Simulation summary

formula & case & method & result \\
\hline
magnesium- and titanium-codoped wurtzite GaN, with 16.7% and 16.7% of cation sites occupied, respectively & (0001) epitaxial film, +2% biaxial strain, alloy modeled by one Ga$_{32}$Mg$_8$Ti$_8$N$_{48}$ SQS & r²SCAN+rVV10 & effective coordination number of Ga 3.9; average first-shell bond length of Ga 1.964 angstrom; effective coordination number of Mg 3.9; average first-shell bond length of Mg 2.077 angstrom; effective coordination number of Ti 3.9; average first-shell bond length of Ti 1.937 angstrom \\
layered hexagonal (held flat) GaN with Gd on 33.3% of the cation sites & clamped to the wurtzite phase's (0001) plane at -1% biaxial strain, one quasi-random Ga32Gd16N48 cell & r²SCAN+rVV10 & effective coordination number of Ga 3.2; average first-shell bond length of Ga 1.883 angstrom; effective coordination number of Gd 4.1; average first-shell bond length of Gd 2.243 angstrom; effective coordination number of N 2.7; average first-shell bond length of N 1.924 angstrom \\